Computed values

Q: What does r²SCAN give for monoclinic ditin trioxide (P21/c)?
A: The mean Sn-site bond distance (CN = 6) is 2.362 Å.

Q: What does HSE06 give for monoclinic Nb2O8SnSr (C2/m)?
A: The mean Sn-site bond distance (CN = 6) is 2.051 Å.

Q: What does r2SCAN+rVV10 give for monoclinic S2Se2SnW (Cm)?
A: The mean Sn-site bond distance (CN = 6) is 2.732 Å.

Q: What does r²SCAN give for monoclinic S2SeSn5Te2 (C2/m)?
A: The mean Sn-site bond distance (CN = 6) is 3.046 Å.

Q: What does r²SCAN give for monoclinic MgNa2SnTe4 (P2/m)?
A: The mean Sn-site bond distance (CN = 6) is 2.980 Å.